{"formula": "SiO2 on Si(001) under 1.5% biaxial tension", "case": "Si atom (bonded to 3 O at 1.62 to 1.64 Å and 1 Si at 2.42 Å; 1.2 Å from the defect's centre; 3.2 Å into the amorphous SiO2 from the interface) at an O vacancy (charge 0; 2.6 Å into the amorphous SiO2 from the interface) in a stack", "xc": "r2SCAN ΔSCF on HSE06 geometries", "remark": "atoms' shifts narrowly missed their lab check; one small model of the interface; the frozen core made Si's shifts 12% too large in test molecules; includes this model's interface dipole", "core-level Si 2p binding-energy shift (relative to the mean line inside the Si without the defect) [eV]": 3.14}